Computed values

r2SCAN+U predicts that Co3F10 (P21) has a ΔEf of -1.9 eV per atom.